| Compound | Symmetry | Method | Result |
|---|---|---|---|
| monoclinic ordered Ga<sub>0.25</sub>Al<sub>0.75</sub>N | Pm, monoclinic | DFT-r2SCAN | rms vibrational amplitude of Ga in the a direction at 298 K 0.057 Å; square root of the b-axis mean-square displacement of Ga at 298 K 0.055 Å; u<sub>rms</sub> of Ga along c at 298 K 0.055 Å; rms vibrational amplitude of Al in the a direction at 298 K 0.057 Å; square root of the b-axis mean-square displacement of Al at 298 K 0.055 Å; u<sub>rms</sub> of Al along c at 298 K 0.055 Å |
| tetragonal AlAuSe<sub>2</sub> | P4<sub>2</sub>/m, tetragonal | r2SCAN+rVV10 | u<sub>rms</sub> of Au along c at 298 K 0.148 Å; rms vibrational amplitude of gold in a direction perpendicular to c at 298 K 0.165 Å; u<sub>rms</sub> of Al along c at 298 K 0.115 Å; rms vibrational amplitude of aluminum in a direction perpendicular to c at 298 K 0.164 Å; u<sub>rms</sub> of Se along c at 298 K 0.136 Å; rms vibrational amplitude of selenium in a direction perpendicular to c at 298 K 0.155 Å |
| Ag2Cu2TiS4 | I-42m | DFT-r2SCAN | u<sub>rms</sub> of S along c at 298 K 0.122 Å; rms vibrational amplitude of sulfur in a direction perpendicular to c at 298 K 0.108 Å |
| rhombohedral IrLaSr<sub>2</sub>O<sub>6</sub> | R-3, rhombohedral | DFT-r2SCAN | u<sub>rms</sub> of O along c at 298 K 0.112 Å; rms vibrational amplitude of oxygen in a direction perpendicular to c at 298 K 0.102 Å |